Simulation summary

When Sc3LaN (space group Pm-3m) is calculated with LDA, the lowest optical phonon frequency at Γ (imaginary shown as negative) is 112.1 1/cm.